Relaxed structures from a DFT study of these cases:
- an O vacancy with added F near the interface of amorphous HfO2 on amorphous SiO2
- an O vacancy near the interface of amorphous HfO2 on amorphous SiO2

They can include metastable forms and reference structures, such as a clean host or a free molecule. Learned potentials proposed many of the starting structures, and made any amorphous part.

A periodic cell (FHf40O149Si35, charge -1), relaxed in r2SCAN:
225
Lattice="11 0 0 0 11 0 0 0 24.3671" pbc="T T T"
O 7.022 3.655 0.057
Si 7.999 2.351 0.187
Hf 8.036 7.336 0.164
Hf 3.29 10.743 0.263
O 0.788 8.659 0.474
O 1.212 3.274 0.56
O 7.05 1.215 0.917
Hf 4.319 7.582 0.937
O 9.314 2.775 1.06
Hf 10.577 4.62 1.147
O 6.241 8.013 1.227
O 1.561 0.272 1.276
Hf 10.812 10.264 1.268
O 8.701 5.768 1.399
O 9.04 8.696 1.404
Hf 7.297 10.08 1.5
O 3.965 0.874 1.869
O 3.468 9.287 1.85
O 9.11 0.142 1.991
Hf 2.266 2.146 2.08
O 0.593 5.936 2.202
O 4.257 3.337 2.452
O 3.42 6.668 2.479
Hf 5.691 1.918 2.679
O 7.403 2.989 2.929
O 5.824 10.783 2.905
O 0.267 1.738 2.968
O 0.228 9.149 2.981
Hf 9.28 1.918 3.107
O 9.819 4.13 3.229
Hf 7.916 4.955 3.162
Hf 1.601 7.529 3.279
O 7.569 9.183 3.315
O 1.868 3.701 3.388
Hf 9.383 8.357 3.476
Hf 3.667 10.452 3.524
Hf 3.961 4.999 3.639
O 5.957 5.467 3.556
O 2.546 1.048 3.918
O 8.182 0.612 4.346
Hf 0.493 5.028 4.263
O 8.32 6.689 4.258
O 10.876 7.129 4.451
O 2.773 8.793 4.479
O 5.432 1.696 4.636
O 2.298 6.056 4.711
Hf 6.659 10.173 4.835
Hf 1.091 2.088 4.956
O 9.936 2.271 5.198
O 4.667 10.238 5.234
O 3.962 3.921 5.356
O 7.632 4.429 5.385
O 6.162 8.252 5.402
O 9.277 9.136 5.38
Hf 6.587 6.287 5.538
O 4.567 6.345 5.601
O 0.301 0.217 5.695
O 1.375 3.835 5.917
Hf 9.206 0.361 6.074
O 10.201 5.278 6.09
Hf 4.144 8.382 6.096
Hf 9.871 7.286 6.234
Hf 4.5 2.219 6.318
Hf 9.065 3.645 6.502
O 2.503 1.607 6.59
Hf 2.756 5.212 6.56
O 7.292 10.68 6.702
O 8.024 6.772 7.02
O 8.393 1.85 7.186
O 0.477 8.099 7.158
Hf 0.83 10.149 7.238
O 2.768 9.726 7.381
O 3.212 7.063 7.502
O 4.914 0.595 7.552
O 5.956 2.906 7.62
O 9.82 10.377 7.811
O 5.104 8.8 7.881
O 3.461 3.714 7.982
O 0.023 3.048 8.055
O 1.275 5.57 8.06
Hf 6.807 0.984 8.22
O 5.8 5.777 8.17
Hf 1.884 2.298 8.366
O 8.813 4.273 8.453
O 0.918 0.507 8.742
Hf 1.699 7.482 8.789
Hf 7.781 6.036 8.906
Hf 4.017 10.371 8.92
Hf 5.132 4.034 9.217
Hf 10.818 4.683 9.162
O 9.773 6.542 9.256
Hf 4.93 7.413 9.29
O 3.325 1.305 9.496
O 0.44 8.989 9.643
O 6.108 10.469 9.607
O 8.452 1.132 9.683
O 3.211 8.527 9.699
O 6.965 7.626 9.793
Hf 10.144 10.84 9.766
O 3.811 5.839 9.955
O 5.974 2.209 10.088
O 6.916 4.625 10.207
O 1.413 3.602 10.281
O 1.077 6.321 10.521
Hf 7.988 2.92 10.584
O 9.079 9.302 10.674
O 9.859 3.748 10.877
Hf 10.409 7.696 10.888
O 3.996 3.658 11.021
Hf 7.069 9.372 10.969
O 10.766 0.944 11.288
Hf 4.262 1.688 11.315
O 5.155 8.343 11.297
O 3.894 10.61 11.281
Hf 2.643 5.135 11.376
Hf 0.332 2.715 11.745
O 9.005 6.641 11.949
Si 4.189 9.31 12.182
O 7.308 10.88 12.205
O 2.363 1.871 12.32
O 7.829 2.443 12.455
O 0.334 7.967 12.598
O 5.398 1.574 12.93
O 3.433 5.903 13.026
O 7.253 8.203 13.003
O 2.934 8.669 12.993
Si 6.965 1.197 13.057
O 0.954 4.177 13.089
Si 8.394 7.065 13.351
O 5.18 9.736 13.436
Si 1.985 1.367 13.794
F 0.392 1.748 13.84
O 1.988 10.816 14.013
Si 0.034 7.632 14.129
O 7.714 5.855 14.185
Si 6.145 8.666 14.15
O 9.606 4.079 14.33
Si 4.293 6.04 14.374
O 5.344 7.295 14.423
O 9.437 7.821 14.354
Si 2.33 9.29 14.369
Si 0.179 4.562 14.479
O 7.401 0.936 14.601
O 5.036 4.606 14.611
O 0.379 6.141 14.62
O 2.769 2.179 14.902
O 0.997 8.619 14.969
Si 8.37 4.745 15.169
O 7.016 9.385 15.316
O 3.417 9.274 15.563
O 3.436 6.287 15.749
O 7.185 3.808 15.78
Si 7.638 10.854 15.751
O 0.68 3.884 15.854
Si 5.568 3.908 15.977
O 9.199 10.917 16.228
O 4.924 2.442 16.281
Si 3.379 1.989 16.397
O 9.126 5.436 16.417
O 0.289 1.441 16.837
O 3.064 0.493 16.873
Si 3.359 9.924 17.039
O 6.845 0.276 17.088
Si 0.879 2.944 17.145
O 5.026 4.816 17.225
Si 4.166 6.205 17.203
Si 9.989 0.657 17.445
O 2.485 2.91 17.383
O 5.276 7.359 17.444
O 4.761 9.859 17.749
Si 8.914 5.72 17.985
O 2.356 9.074 17.97
O 9.144 1.815 18.235
O 7.573 6.531 18.181
Si 6.172 10.373 18.224
O 3.059 6.475 18.35
O 0.16 3.461 18.501
O 10.163 6.577 18.51
Si 6.411 7.513 18.593
O 7.003 9.023 18.564
O 10.37 10.565 18.577
O 8.71 4.34 18.788
Si 9.68 3.099 19.086
Si 2.577 7.876 19.055
O 5.972 0.269 19.527
O 1.184 7.609 19.749
Si 10.643 7.235 19.901
O 5.873 7.091 20.058
Si 9.901 10.212 20.098
O 3.632 8.369 20.191
O 9.845 8.606 20.236
O 8.434 10.799 20.408
Si 7.029 0.531 20.704
O 9.68 2.858 20.692
O 7.209 2.12 20.792
O 10.433 6.156 21.087
Si 4.712 7.551 21.099
O 10.952 10.902 21.116
Si 8.361 2.861 21.649
O 3.923 6.279 21.706
O 7.824 4.333 22.014
O 6.371 10.983 22.051
O 5.423 8.515 22.201
Si 0.447 0.31 22.601
O 0.998 1.852 22.589
O 5.207 4.223 22.638
O 1.032 7.483 22.55
Si 10.66 6.551 22.658
O 2.602 4.092 22.759
Si 3.876 5.129 22.875
O 1.746 10.257 22.917
O 8.542 2.03 23.038
Si 6.134 9.732 23.018
Si 6.686 4.625 23.151
O 9.424 7.427 23.159
Si 1.969 2.794 23.518
Si 1.617 8.639 23.485
O 6.758 6.159 23.553
O 10.802 5.29 23.651
O 3.198 8.569 23.83
O 7.498 9.332 23.794
O 10.419 10.971 23.763
O 3.096 1.786 24.106
O 3.937 5.897 24.283
O 5.233 10.274 24.254

A periodic cell (FHf40O149Si35, net moment 1 μB), relaxed in r2SCAN:
225
Lattice="11 0 0 0 11 0 0 0 24.3671" pbc="T T T"
O 7.031 3.701 0.074
Si 7.987 2.383 0.188
Hf 8.05 7.362 0.161
Hf 3.329 10.775 0.216
O 1.215 3.268 0.567
O 0.811 8.748 0.588
O 7.015 1.27 0.926
Hf 4.343 7.615 0.897
O 9.305 2.811 1.078
Hf 10.609 4.614 1.159
O 6.258 8.019 1.226
O 1.661 0.276 1.269
O 9.047 8.726 1.405
Hf 10.83 10.426 1.407
O 8.731 5.843 1.508
Hf 7.266 10.092 1.479
O 4.002 0.904 1.863
O 3.458 9.29 1.875
O 9.003 0.156 1.985
Hf 2.245 2.109 2.068
O 0.669 5.869 2.286
O 4.17 3.39 2.518
O 3.464 6.716 2.471
Hf 5.663 1.964 2.694
O 0.162 1.38 2.892
O 5.85 10.802 2.929
O 7.384 3.022 2.98
O 0.208 9.14 3.014
Hf 9.245 1.887 3.111
O 9.832 4.123 3.233
Hf 7.92 4.975 3.227
Hf 1.644 7.639 3.215
O 7.549 9.131 3.302
O 1.517 3.453 3.409
Hf 9.345 8.277 3.411
Hf 3.743 10.463 3.497
O 6 5.508 3.643
Hf 4.03 5.098 3.673
O 2.553 1.011 3.913
Hf 0.406 4.989 4.336
O 8.189 0.595 4.369
O 8.367 6.665 4.351
O 10.936 7.102 4.407
O 2.766 8.764 4.463
O 5.364 1.696 4.627
O 2.213 5.983 4.584
Hf 6.693 10.094 4.851
Hf 1.142 1.976 4.999
O 10.021 2.319 5.17
O 4.705 10.172 5.213
O 3.9 3.888 5.313
O 9.29 9.092 5.31
O 7.672 4.42 5.458
O 6.173 8.166 5.456
O 4.5 6.288 5.581
O 0.311 0.154 5.673
Hf 6.566 6.216 5.718
O 1.298 3.879 5.821
O 10.201 5.297 6.039
Hf 9.228 0.326 6.074
Hf 4.142 8.366 6.127
Hf 9.85 7.302 6.223
Hf 4.475 2.209 6.341
O 2.453 1.643 6.608
Hf 9.118 3.607 6.588
Hf 2.778 5.156 6.585
O 7.329 10.63 6.701
O 8.402 1.82 7.149
O 8.076 6.791 7.08
O 0.489 8.033 7.133
Hf 0.861 10.076 7.219
O 2.811 9.721 7.319
O 4.923 0.554 7.513
O 3.172 7.023 7.456
O 5.95 2.886 7.59
O 9.84 10.297 7.757
O 3.456 3.691 7.927
O 5.105 8.737 7.893
O 0.027 3.037 7.991
O 1.282 5.497 8.029
O 5.855 5.763 8.067
Hf 6.799 0.964 8.218
Hf 1.858 2.241 8.506
O 8.816 4.219 8.512
O 0.929 0.447 8.688
Hf 1.683 7.396 8.803
Hf 4.046 10.335 8.921
Hf 7.813 6.033 8.967
Hf 5.144 4.011 9.225
Hf 10.863 4.606 9.24
O 9.817 6.473 9.258
Hf 4.904 7.364 9.338
O 3.383 1.286 9.474
O 8.479 1.104 9.636
O 0.436 8.915 9.603
O 6.119 10.444 9.587
O 3.191 8.491 9.65
Hf 10.123 10.768 9.736
O 6.936 7.585 9.823
O 3.804 5.774 9.922
O 6.008 2.19 10.035
O 6.899 4.619 10.195
O 1.44 3.524 10.251
Hf 8.053 2.915 10.533
O 1.088 6.246 10.508
O 9.064 9.24 10.644
O 9.928 3.643 10.88
Hf 10.414 7.65 10.9
O 4.038 3.631 11.011
Hf 7.061 9.347 10.997
O 10.909 0.817 11.159
O 3.924 10.593 11.216
Hf 4.316 1.666 11.336
O 5.107 8.325 11.295
Hf 2.603 5.035 11.441
Hf 0.32 2.529 11.935
O 8.96 6.611 11.893
Si 4.176 9.329 12.195
O 7.393 10.878 12.163
O 2.375 1.925 12.306
O 7.989 2.417 12.396
O 0.354 7.878 12.586
O 5.562 1.651 12.856
Si 7.106 1.206 13.025
O 1.023 4.282 12.987
O 3.452 5.929 13.003
O 7.26 8.208 12.973
O 2.88 8.807 13.005
Si 8.374 7.034 13.315
O 5.23 9.762 13.384
Si 2.688 1.131 13.706
F 10.891 1.989 13.735
O 1.662 10.92 14.004
Si 0.051 7.58 14.133
Si 6.166 8.688 14.138
O 9.602 4.246 14.246
O 7.638 5.88 14.167
O 9.445 7.745 14.309
Si 0.214 4.558 14.408
Si 4.289 6.077 14.373
O 5.323 7.349 14.406
Si 2.188 9.428 14.354
O 7.502 0.931 14.569
O 5.031 4.645 14.613
O 0.469 6.128 14.656
O 2.772 2.171 14.926
O 0.932 8.637 14.962
Si 8.369 4.805 15.148
O 7.052 9.399 15.29
O 3.308 9.479 15.519
Si 7.687 10.861 15.743
O 0.628 3.833 15.785
O 7.2 3.84 15.757
O 3.451 6.344 15.756
Si 5.585 3.947 15.975
O 4.939 2.489 16.295
O 9.227 10.877 16.27
Si 3.385 2.061 16.429
O 9.096 5.505 16.409
O 0.317 1.417 16.888
O 6.851 0.308 17.046
O 3.104 0.598 17.024
Si 3.342 10.015 17.041
Si 0.862 2.95 17.106
O 5.042 4.852 17.225
Si 4.192 6.245 17.205
O 2.468 3.014 17.357
O 5.333 7.367 17.44
Si 10.013 0.641 17.474
O 4.791 9.842 17.641
Si 8.93 5.733 17.99
O 2.368 9.134 17.978
O 9.136 1.796 18.239
Si 6.167 10.4 18.173
O 7.635 6.586 18.273
O 3.092 6.541 18.357
O 0.131 3.484 18.458
O 10.213 6.537 18.532
Si 6.441 7.555 18.604
O 7.014 9.071 18.553
O 10.376 10.57 18.638
O 8.687 4.335 18.755
Si 9.665 3.101 19.056
Si 2.589 7.934 19.055
O 5.944 0.286 19.486
O 1.201 7.66 19.766
Si 10.67 7.237 19.907
O 5.881 7.154 20.072
Si 9.866 10.197 20.134
O 3.634 8.426 20.21
O 9.834 8.586 20.256
O 8.388 10.772 20.432
Si 6.985 0.522 20.683
O 9.654 2.867 20.673
O 7.178 2.108 20.811
O 10.498 6.166 21.117
Si 4.703 7.58 21.096
O 10.867 10.885 21.211
Si 8.343 2.862 21.634
O 3.913 6.297 21.688
O 7.807 4.337 22.007
O 6.301 10.968 22.028
O 5.397 8.493 22.265
O 0.982 1.879 22.597
O 1.036 7.516 22.649
Si 0.412 0.342 22.655
O 5.197 4.249 22.658
Si 10.671 6.581 22.677
O 2.587 4.125 22.77
Si 3.867 5.16 22.862
O 8.535 2.055 23.046
Si 6.139 9.727 23.016
O 1.72 10.297 22.962
Si 6.685 4.645 23.149
O 9.426 7.449 23.156
Si 1.973 2.81 23.503
O 6.776 6.175 23.572
Si 1.589 8.697 23.567
O 10.781 5.332 23.711
O 7.517 9.344 23.779
O 10.445 0.057 23.887
O 3.19 8.638 23.85
O 3.112 1.803 24.078
O 3.922 5.94 24.269
O 5.284 10.258 24.309

A periodic cell (FHf40O149Si35, charge +1), relaxed in r2SCAN:
225
Lattice="11 0 0 0 11 0 0 0 24.3671" pbc="T T T"
O 7.039 3.694 0.084
Si 8.003 2.379 0.183
Hf 8.053 7.349 0.166
Hf 3.326 10.753 0.199
O 1.231 3.26 0.556
O 0.834 8.721 0.569
O 7.03 1.256 0.914
Hf 4.361 7.601 0.885
O 9.318 2.798 1.083
Hf 10.621 4.593 1.134
O 1.651 0.27 1.249
O 6.271 8.014 1.248
O 9.062 8.718 1.399
Hf 10.832 10.393 1.359
O 8.744 5.825 1.499
Hf 7.273 10.074 1.471
O 4.005 0.878 1.848
O 3.432 9.262 1.86
O 9.024 0.142 1.972
Hf 2.259 2.095 2.047
O 0.686 5.848 2.263
O 4.187 3.368 2.501
O 3.481 6.695 2.461
Hf 5.673 1.942 2.663
O 0.178 1.387 2.917
O 5.845 10.777 2.912
O 7.389 3.007 2.97
O 0.223 9.134 2.99
Hf 9.25 1.869 3.1
O 9.841 4.105 3.225
Hf 7.933 4.954 3.204
Hf 1.649 7.622 3.166
O 7.567 9.133 3.303
O 1.548 3.445 3.398
Hf 9.362 8.281 3.398
Hf 3.739 10.438 3.476
O 6.011 5.492 3.629
Hf 4.037 5.073 3.654
O 2.563 0.988 3.897
Hf 0.416 4.971 4.304
O 8.368 6.659 4.339
O 8.183 0.585 4.36
O 10.943 7.084 4.371
O 2.769 8.726 4.439
O 5.381 1.665 4.603
O 2.223 5.956 4.573
Hf 6.677 10.094 4.83
Hf 1.127 1.94 4.956
O 10.01 2.288 5.173
O 4.686 10.148 5.205
O 3.888 3.864 5.3
O 9.316 9.084 5.306
O 6.165 8.157 5.426
O 7.679 4.406 5.451
O 4.521 6.249 5.583
O 0.307 0.125 5.687
Hf 6.585 6.215 5.668
O 1.277 3.838 5.819
O 10.21 5.273 5.999
Hf 9.226 0.315 6.06
Hf 4.121 8.314 6.072
Hf 9.844 7.269 6.18
Hf 4.476 2.182 6.294
O 2.453 1.623 6.576
Hf 9.125 3.6 6.58
Hf 2.743 5.121 6.559
O 7.318 10.627 6.681
O 8.084 6.768 7.079
O 0.452 7.979 7.141
O 8.43 1.802 7.185
Hf 0.812 10.024 7.232
O 2.782 9.691 7.291
O 3.086 7 7.382
O 4.921 0.549 7.506
O 5.953 2.881 7.541
O 9.801 10.297 7.776
O 3.451 3.665 7.917
O 5.081 8.671 7.864
O 10.997 3.016 8.024
O 1.25 5.429 8.074
O 5.858 5.768 8.104
Hf 6.815 0.953 8.193
Hf 1.812 2.245 8.42
O 8.857 4.256 8.483
O 0.904 0.45 8.653
Hf 1.67 7.343 8.795
Hf 4.035 10.251 8.832
Hf 7.842 6.016 8.961
Hf 5.162 4.035 9.135
Hf 10.831 4.564 9.314
O 3.312 1.208 9.43
O 9.814 6.445 9.351
Hf 4.936 7.346 9.362
O 6.115 10.393 9.517
O 3.203 8.44 9.638
O 0.426 8.911 9.562
O 8.448 1.103 9.743
Hf 10.126 10.81 9.738
O 6.977 7.596 9.835
O 3.812 5.762 9.892
O 5.992 2.142 9.957
O 6.938 4.555 10.182
O 1.435 3.486 10.272
O 1.101 6.23 10.542
Hf 7.944 2.855 10.737
O 9.071 9.33 10.738
O 4.075 3.584 10.904
Hf 10.427 7.695 10.918
O 9.867 3.475 10.991
Hf 7.058 9.37 10.966
Hf 4.33 1.608 11.054
O 0.007 0.767 11.177
O 3.916 10.55 11.238
O 5.161 8.314 11.307
Hf 2.619 4.997 11.408
Hf 0.44 2.461 11.979
O 9.006 6.692 11.977
O 6.846 0.037 12.073
Si 4.196 9.281 12.201
O 2.567 1.955 12.312
O 7.226 2.518 12.539
O 0.41 7.993 12.549
O 1.046 4.29 12.98
O 3.524 5.808 12.969
O 7.311 8.323 13.028
O 2.962 8.643 13.031
Si 6.575 1.173 13.169
O 4.867 1.413 13.202
Si 8.453 7.168 13.395
O 5.167 9.712 13.476
Si 3.216 1.394 13.687
F 10.917 1.906 13.739
O 2.551 10.978 13.985
Si 0.146 7.743 14.109
O 9.652 4.309 14.243
Si 6.148 8.648 14.185
O 7.738 6.018 14.274
O 9.544 7.921 14.335
Si 0.265 4.663 14.393
Si 4.329 5.996 14.351
O 5.367 7.263 14.352
Si 2.475 9.414 14.393
O 7.153 0.86 14.618
O 5.09 4.586 14.65
O 0.53 6.252 14.593
O 3.011 2.36 14.924
O 1.027 8.88 14.859
Si 8.442 4.869 15.188
O 6.984 9.348 15.386
O 3.459 6.304 15.703
O 3.45 9.259 15.677
O 0.718 3.913 15.75
O 7.265 3.912 15.811
Si 7.532 10.844 15.818
Si 5.649 3.994 16.063
O 9.088 0.006 16.245
O 9.229 5.495 16.444
Si 3.45 2.105 16.478
O 5.014 2.544 16.468
O 3.137 0.573 16.843
O 0.235 1.488 16.832
O 6.701 0.294 17.11
Si 0.843 2.996 17.072
Si 3.329 9.999 17.117
Si 4.178 6.316 17.167
O 5.077 4.952 17.253
Si 9.928 0.733 17.449
O 2.443 2.967 17.39
O 5.289 7.476 17.383
Si 8.929 5.801 17.994
O 2.262 9.198 18.027
O 4.658 9.902 17.96
O 7.594 6.641 18.103
O 9.083 1.895 18.234
O 3.057 6.612 18.294
Si 6.101 10.428 18.315
O 0.099 3.558 18.406
O 10.172 6.646 18.544
Si 6.411 7.583 18.553
O 6.979 9.102 18.613
O 10.293 10.639 18.592
O 8.671 4.437 18.813
Si 9.649 3.185 19.054
Si 2.554 7.969 19.064
O 5.958 0.358 19.597
O 1.197 7.647 19.809
Si 10.651 7.29 19.931
O 5.856 7.115 20.004
Si 9.869 10.261 20.118
O 3.62 8.42 20.213
O 9.845 8.656 20.271
O 8.41 10.841 20.483
O 9.684 2.927 20.668
Si 7.019 0.595 20.768
O 7.203 2.182 20.859
O 10.45 6.191 21.11
Si 4.715 7.576 21.064
O 10.922 10.934 21.153
Si 8.393 2.922 21.655
O 3.944 6.299 21.691
O 6.35 0.033 22.117
O 7.859 4.391 22.053
O 5.442 8.522 22.191
Si 0.438 0.336 22.623
O 1.006 1.872 22.593
O 1.044 7.483 22.639
O 5.221 4.242 22.652
Si 10.668 6.567 22.672
O 2.611 4.117 22.76
Si 3.889 5.154 22.854
O 1.734 10.276 22.941
Si 6.154 9.728 23.013
O 8.589 2.086 23.05
Si 6.696 4.652 23.166
O 9.439 7.442 23.179
Si 1.996 2.804 23.493
Si 1.608 8.67 23.541
O 6.749 6.181 23.602
O 10.78 5.302 23.687
O 10.454 0.024 23.839
O 3.209 8.614 23.824
O 7.523 9.325 23.785
O 3.127 1.792 24.081
O 3.932 5.925 24.268
O 5.279 10.211 24.315

A periodic cell (FHf40O149Si35, charge +1), relaxed in r2SCAN:
225
Lattice="11 0 0 0 11 0 0 0 24.3671" pbc="T T T"
O 7.025 3.698 0.1
Si 7.984 2.38 0.202
Hf 8.043 7.361 0.155
Hf 3.308 10.762 0.219
O 1.204 3.266 0.568
O 0.798 8.718 0.561
O 7.013 1.261 0.94
Hf 4.343 7.611 0.896
O 9.307 2.806 1.088
Hf 10.609 4.62 1.151
O 6.257 8.025 1.249
O 1.627 0.267 1.276
O 9.04 8.716 1.417
Hf 10.813 10.379 1.359
O 8.732 5.82 1.47
Hf 7.26 10.084 1.488
O 3.981 0.894 1.865
O 3.423 9.275 1.875
O 9.021 0.15 1.984
Hf 2.23 2.105 2.065
O 0.661 5.879 2.292
O 4.176 3.379 2.511
O 3.453 6.711 2.469
Hf 5.661 1.956 2.678
O 0.181 1.429 2.944
O 5.825 10.796 2.924
O 7.381 3.017 2.971
O 0.212 9.138 3.003
Hf 9.25 1.887 3.107
O 9.825 4.134 3.236
Hf 7.91 4.971 3.175
Hf 1.641 7.638 3.205
O 7.559 9.171 3.328
O 1.547 3.483 3.408
Hf 9.345 8.301 3.43
Hf 3.717 10.459 3.493
Hf 4.018 5.087 3.648
O 5.986 5.517 3.6
O 2.557 1.02 3.924
Hf 0.402 4.991 4.334
O 8.343 6.673 4.306
O 8.19 0.607 4.378
O 10.929 7.105 4.42
O 2.763 8.759 4.466
O 5.407 1.692 4.63
O 2.209 5.987 4.591
Hf 6.662 10.147 4.848
Hf 1.126 1.981 4.985
O 10.007 2.331 5.177
O 4.668 10.209 5.226
O 3.921 3.898 5.318
O 9.311 9.098 5.342
O 7.633 4.43 5.424
O 6.149 8.21 5.428
O 4.502 6.309 5.558
Hf 6.567 6.258 5.637
O 0.306 0.176 5.739
O 1.307 3.874 5.827
O 10.194 5.291 6.042
Hf 9.22 0.338 6.087
Hf 4.131 8.386 6.11
Hf 9.863 7.306 6.233
Hf 4.494 2.209 6.319
Hf 9.062 3.624 6.541
O 2.468 1.639 6.602
Hf 2.793 5.175 6.56
O 7.312 10.649 6.705
O 8.055 6.8 7.036
O 0.487 8.056 7.145
O 8.398 1.833 7.165
Hf 0.821 10.097 7.301
O 2.773 9.726 7.37
O 4.914 0.577 7.535
O 3.2 7.033 7.461
O 5.952 2.896 7.598
O 9.803 10.352 7.822
O 3.453 3.714 7.937
O 5.104 8.778 7.878
O 0.041 3.046 8.014
O 1.289 5.529 8.011
O 5.842 5.779 8.082
Hf 6.799 0.969 8.223
Hf 1.874 2.263 8.443
O 8.829 4.27 8.458
O 0.903 0.499 8.768
Hf 1.707 7.434 8.788
Hf 7.811 6.049 8.922
Hf 4.039 10.349 8.934
Hf 5.147 4.021 9.21
Hf 10.842 4.665 9.168
O 9.816 6.533 9.209
Hf 4.945 7.395 9.299
O 3.353 1.289 9.486
O 0.458 8.967 9.593
O 6.117 10.46 9.599
O 8.459 1.146 9.667
O 3.217 8.493 9.671
O 6.973 7.623 9.783
Hf 10.114 10.85 9.789
O 3.834 5.807 9.923
O 5.986 2.209 10.065
O 6.905 4.634 10.18
O 1.415 3.556 10.27
O 1.091 6.27 10.485
Hf 7.988 2.923 10.59
O 9.092 9.291 10.672
O 9.87 3.74 10.864
Hf 10.423 7.685 10.874
O 4.006 3.64 10.995
Hf 7.077 9.361 10.995
O 10.758 0.94 11.3
Hf 4.265 1.67 11.336
O 5.155 8.332 11.274
O 3.903 10.591 11.261
Hf 2.667 5.112 11.391
Hf 0.326 2.709 11.778
O 8.987 6.639 11.88
Si 4.2 9.297 12.183
O 7.344 10.899 12.171
O 2.374 1.875 12.317
O 7.842 2.453 12.453
O 0.373 7.887 12.563
O 5.424 1.562 12.915
O 3.466 5.894 13.009
O 7.268 8.2 12.979
O 2.951 8.66 12.993
Si 6.994 1.193 13.061
O 0.977 4.185 13.085
Si 8.403 7.044 13.31
O 5.217 9.731 13.406
Si 2.01 1.372 13.804
F 0.412 1.745 13.839
O 2.034 10.82 13.991
O 7.728 5.836 14.141
Si 0.063 7.608 14.111
Si 6.167 8.658 14.148
O 9.631 4.091 14.322
O 9.461 7.795 14.293
Si 4.315 6.034 14.376
O 5.363 7.292 14.403
Si 2.349 9.293 14.369
Si 0.205 4.559 14.496
O 7.435 0.918 14.591
O 5.051 4.601 14.606
O 0.423 6.136 14.642
O 2.791 2.196 14.9
O 0.992 8.638 14.928
Si 8.384 4.75 15.16
O 7.041 9.376 15.305
O 3.427 9.264 15.565
O 3.455 6.294 15.743
O 7.201 3.811 15.769
Si 7.65 10.846 15.762
O 0.687 3.858 15.86
Si 5.585 3.91 15.98
O 4.94 2.446 16.282
O 9.201 10.904 16.261
Si 3.396 1.994 16.402
O 9.123 5.467 16.404
O 3.078 0.492 16.85
O 0.293 1.423 16.864
Si 3.36 9.924 17.042
O 6.818 0.279 17.068
Si 0.887 2.928 17.165
O 5.039 4.823 17.221
Si 4.182 6.214 17.203
O 2.494 2.902 17.392
O 5.301 7.36 17.44
Si 9.991 0.647 17.478
O 4.753 9.851 17.77
Si 8.925 5.727 17.982
O 2.344 9.083 17.967
O 7.599 6.55 18.209
Si 6.165 10.383 18.223
O 9.14 1.806 18.259
O 3.073 6.494 18.347
O 0.164 3.451 18.515
O 10.187 6.56 18.521
Si 6.428 7.531 18.594
O 7.013 9.043 18.559
O 10.359 10.563 18.623
O 8.713 4.338 18.769
Si 9.678 3.1 19.091
Si 2.579 7.89 19.054
O 5.969 0.284 19.524
O 1.194 7.62 19.771
Si 10.656 7.231 19.906
O 5.884 7.124 20.066
Si 9.874 10.197 20.132
O 3.631 8.387 20.197
O 9.839 8.589 20.261
O 8.405 10.779 20.456
Si 7.006 0.532 20.718
O 9.662 2.874 20.705
O 7.189 2.12 20.827
O 10.468 6.154 21.108
Si 4.708 7.563 21.092
O 10.901 10.887 21.181
Si 8.347 2.873 21.66
O 3.924 6.286 21.702
O 7.812 4.346 22.04
O 6.319 10.987 22.064
O 5.402 8.501 22.243
Si 0.42 0.334 22.636
O 0.98 1.873 22.597
O 1.029 7.506 22.62
O 5.196 4.233 22.678
Si 10.664 6.571 22.666
O 2.586 4.118 22.777
Si 3.867 5.15 22.874
Si 6.131 9.726 23.021
O 1.724 10.287 22.96
O 8.533 2.054 23.064
Si 6.677 4.642 23.173
O 9.421 7.44 23.158
Si 1.966 2.805 23.506
Si 1.59 8.678 23.544
O 6.751 6.174 23.594
O 10.789 5.327 23.703
O 3.187 8.62 23.844
O 7.506 9.339 23.791
O 10.434 0.031 23.851
O 3.095 1.795 24.096
O 3.918 5.931 24.282
O 5.263 10.24 24.313
